PtMgBa2O6 (space group Fm-3m, #225)
functional: r²SCAN
T_Curie: 232 K
TMF: 305 K
paramagnetic Curie–Weiss temperature: 305 K
magnon band width: 117 meV